Calculated properties

Within vdW-DF, Ti5Ir6Cu [No. 71] is found to have a density of states within about 0.4 eV of the Fermi level of 0.740 states/eV per atom.
Within rMS-RPBEl, Fe3Pt2 [P63/mmc] is found to have a net magnetic moment of 2.04 μB/atom.
Within DFT-LDA, Bi4P3Se [No. 6] is found to have a volume of 25.2 Å³/atom.
Within MACE-MPA-0 (machine-learned potential), Lu6O6SeS2 [No. 162] (remark: without LO-TO splitting) is found to have a highest zone-center phonon frequency of 475 cm-1.
HfGeO4 [No. 8] was studied in HSE06 hybrid DFT, where its theoretical band gap equals 4.75 eV.
Cu2ZnSnS3Se [No. 9] was studied in r2SCAN meta-GGA, where its shortest distance from Se to its first shell of neighbours equals 2.451 Å and its longest distance from Se to its first shell of neighbours equals 2.551 Å.
Within HSE06 hybrid DFT, cubic perovskite BaSiO3 (remark: doubtful: two programs disagree under PBEsol) is found to have a formation energy of -2.61 eV/atom. As measured, BaSiO3 (amorphous) has a formation enthalpy of -376 kcal/mol (298 K, glassy).
Within r2SCAN meta-GGA, TiNbMo2O6 [No. 146] (at 5 GPa) is found to have a lattice constant a of 4.924 Å, a lattice constant c of 15.48 Å, a density of 6.571 g/cm³, a mean distance to the nearest neighbour of 2.014 Å, a shortest distance from Ti to its first shell of neighbours of 1.947 Å and a longest distance from Ti to its first shell of neighbours of 2.074 Å.